[AM05] PtNiSb₄ in No. 10, point defect Pt_Sb⁰ (next to 2 Ni, 1 Pt and 1 Sb), periodic cell with 24 atoms: density of states within about 0.4 eV of the Fermi energy = 0.401 states/eV per atom
[LDA] Rh₄Zn₂SnSi in No. 123, point defect Bi_Sn, 1 out of 4: density of states within about 0.4 eV of the Fermi energy = 0.348 states/eV per atom
[r²SCAN] Sc₃Ti₂TaN₆ in No. 12, point defect V_Ti⁰, periodic cell with 36 atoms: density of states within about 0.4 eV of the Fermi energy = 0.249 states/eV per atom
[HSE06] BaPdZnSb2 in Cmme, Bi substituting for Sb (4-fold site), 1 in 12: density of states within about 0.4 eV of the Fermi energy = 0.223 states/eV per atom
[vdW-DF-cx] RuPtNi₂ in No. 123: density of states within about 0.4 eV of the Fermi energy = 1.301 states/eV per atom
[HSE06] HfZr₃Sb₂P₂ in No. 156: density of states within about 0.4 eV of the Fermi energy = 0.229 states/eV per atom
[r²SCAN] Ti₂Pt₃Ni₃ in No. 47: density of states within about 0.4 eV of the Fermi energy = 0.520 states/eV per atom
[HSE06] TaNb2MoW12 in Fmmm: density of states within about 0.4 eV of the Fermi energy = 0.330 states/eV per atom
[r²SCAN+D3(BJ)-ATM] Cu₄Al₃ in No. 148, point defect Hᵢ⁰, periodic cell with 28 atoms: density of states within about 0.4 eV of the Fermi energy = 0.195 states/eV per atom
[r²SCAN-L] rhombohedral MoB₂, point defect Co_Mo, 1 out of 8: density of states within about 0.4 eV of the Fermi energy = 0.352 states/eV per atom, electron spin polarization in an energy window around EF = -0.28 %, net spin magnetic moment per cell = 2.028 μ_B, maximum atom-resolved spin moment = 1.292 μ_B
[r²SCAN] Hf4IrZn3 in Pmmm, neutral Hf vacancy (next to 8 Zn), 32-atom cell: density of states within about 0.4 eV of the Fermi energy = 0.498 states/eV per atom
[GGA-PBEsol] Ga5AlN3As3 in P3m1, Zn substituting for Ga (site 5 of 5), 1 in 15 (remark: doubtful: the cell isn't fully relaxed): density of states within about 0.4 eV of the Fermi energy = 0.118 states/eV per atom
[TM] D022 HfGa₃ in No. 139, point defect Sn_Ga (site 2 of 2), 1 out of 27: density of states within about 0.4 eV of the Fermi energy = 0.260 states/eV per atom
[r²SCAN] MoAl₅ in No. 167, point defect Pt_Mo, 1 out of 8: density of states within about 0.4 eV of the Fermi energy = 0.289 states/eV per atom
[HSE06] WTiC₂ in No. 157: density of states within about 0.4 eV of the Fermi energy = 0.299 states/eV per atom
[GGA-PBEsol] Co5Pd2Ni in R3m (remark: doubtful): density of states within about 0.4 eV of the Fermi energy = 1.111 states/eV per atom, electron spin polarization in an energy window around EF = -62.27 %